First-principles data

formula & space group & functional & result \\
\hline
CrVO4-type AlO$_{4}$P & - & r²SCAN & Al 3p orbital occupancy per atom 0.7; mean energy of the filled aluminum 3p states measured from the valence band edge -5.40 eV; P 3p orbital occupancy per atom 1.1; mean energy of the filled phosphorus 3p states measured from the valence band edge -5.70 eV; O 2p orbital occupancy per atom 5.1; mean energy of the filled oxygen 2p states measured from the valence band edge -3.31 eV \\
Sc4PdAu2Zn & R-3m & r²SCAN & Zn 3d orbital occupancy per atom 9.9; occupied Zn 3d band center relative to the Fermi level -7.37 eV \\
C$_{15}$H$_{14}$N$_{2}$O$_{4}$ & C2/c & r2SCAN+rVV10 & N 2p orbital occupancy per atom 3.6; mean energy of the filled nitrogen 2p states measured from the valence band edge -3.10 eV \\
tunisite (NaCa$_{2}$Al$_{4}$(CO$_{3}$)$_{4}$(OH)$_{8}$Cl) & - & r2SCAN+rVV10 & Al 3p orbital occupancy per atom 0.7; mean energy of the filled aluminum 3p states measured from the valence band edge -4.61 eV; H 1s orbital occupancy per atom 0.3; mean energy of the filled hydrogen 1s states measured from the valence band edge -5.38 eV; C 2p orbital occupancy per atom 1.4; mean energy of the filled carbon 2p states measured from the valence band edge -5.89 eV \\
B2 GaRu & - & r²SCAN & Ru 4d orbital occupancy per atom 7.5; occupied Ru 4d band center relative to the Fermi level -2.07 eV; Ga 4s orbital occupancy per atom 0.9; occupied Ga 4s band center relative to the Fermi level -7.51 eV; Ga 4p orbital occupancy per atom 2.0; occupied Ga 4p band center relative to the Fermi level -4.00 eV \\
tantalum platinum carbide Ta$_{2}$PtC & R$\bar{3}$m & r²SCAN & Ta 5d orbital occupancy per atom 3.8; occupied Ta 5d band center relative to the Fermi level -3.80 eV; Pt 5d orbital occupancy per atom 8.9; occupied Pt 5d band center relative to the Fermi level -3.75 eV; C 2p orbital occupancy per atom 3.3; occupied C 2p band center relative to the Fermi level -5.32 eV \\
Li$_{2}$O$_{6}$RuTe & Pnn2 & r²SCAN & Ru 4d orbital occupancy per atom 5.8; mean energy of the filled ruthenium 4d states measured from the valence band edge -3.73 eV; Te 5s orbital occupancy per atom 0.8; mean energy of the filled tellurium 5s states measured from the valence band edge -10.86 eV; Te 5p orbital occupancy per atom 1.3; mean energy of the filled tellurium 5p states measured from the valence band edge -7.06 eV \\
lanthanum yttrium carbide LaYC$_{3}$ & I2$_{1}$3 & r²SCAN & La 5d orbital occupancy per atom 2.0; occupied La 5d band center relative to the Fermi level -3.33 eV; La 4f orbital occupancy per atom 0.2; occupied La 4f band center relative to the Fermi level -2.53 eV; Y 4d orbital occupancy per atom 1.8; occupied Y 4d band center relative to the Fermi level -2.84 eV \\
LaTi$_{2}$Al$_{20}$ intermetallic & Fd$\bar{3}$m & r²SCAN & Al 3p orbital occupancy per atom 2.1; occupied Al 3p band center relative to the Fermi level -4.04 eV \\
gallium hafnium nitride GaHf$_{3}$N$_{2}$ & P6$_{3}$/mmc & r²SCAN & N 2p orbital occupancy per atom 4.1; occupied N 2p band center relative to the Fermi level -5.63 eV \\
Ag$_{2}$AtF·H$_{2}$O & P2$_{1}$ & r2SCAN+rVV10 & Ag 4d orbital occupancy per atom 9.9; mean energy of the filled silver 4d states measured from the valence band edge -2.88 eV; O 2p orbital occupancy per atom 5.1; mean energy of the filled oxygen 2p states measured from the valence band edge -5.24 eV; H 1s orbital occupancy per atom 0.3; mean energy of the filled hydrogen 1s states measured from the valence band edge -8.22 eV \\
Ag$_{2}$B$_{2}$HfO$_{6}$ & C2/m & r²SCAN & Ag 4d orbital occupancy per atom 9.9; mean energy of the filled silver 4d states measured from the valence band edge -1.59 eV; Hf 5d orbital occupancy per atom 1.8; mean energy of the filled hafnium 5d states measured from the valence band edge -4.62 eV; B 2p orbital occupancy per atom 1.0; mean energy of the filled boron 2p states measured from the valence band edge -5.20 eV \\
C$_{12}$H$_{8}$Cl$_{2}$N$_{2}$Pb & C2/c & r2SCAN+rVV10 & Pb 6p orbital occupancy per atom 1.1; mean energy of the filled lead 6p states measured from the valence band edge -2.26 eV; C 2p orbital occupancy per atom 2.8; mean energy of the filled carbon 2p states measured from the valence band edge -5.09 eV; Cl 3p orbital occupancy per atom 5.6; mean energy of the filled chlorine 3p states measured from the valence band edge -1.36 eV \\
LiO$_{4}$SiY & P2$_{1}$/c & r²SCAN & Y 4d orbital occupancy per atom 1.1; mean energy of the filled yttrium 4d states measured from the valence band edge -2.58 eV; Si 3p orbital occupancy per atom 0.9; mean energy of the filled silicon 3p states measured from the valence band edge -3.62 eV; O 2p orbital occupancy per atom 5.1; mean energy of the filled oxygen 2p states measured from the valence band edge -2.00 eV \\
Ba3CaPdO6 & R-3c & r²SCAN & Ba 5p orbital occupancy per atom 5.9; mean energy of the filled barium 5p states measured from the valence band edge -10.93 eV; Pd 4d orbital occupancy per atom 8.0; mean energy of the filled palladium 4d states measured from the valence band edge -3.48 eV; O 2p orbital occupancy per atom 5.2; mean energy of the filled oxygen 2p states measured from the valence band edge -1.75 eV \\
uranium cobalt hydride UCoH$_{6}$ & R$\bar{3}$m & r²SCAN & U 6d orbital occupancy per atom 2.1; occupied U 6d band center relative to the Fermi level -5.24 eV; U 5f orbital occupancy per atom 3.2; occupied U 5f band center relative to the Fermi level -0.51 eV; Co 3d orbital occupancy per atom 7.9; occupied Co 3d band center relative to the Fermi level -3.03 eV \\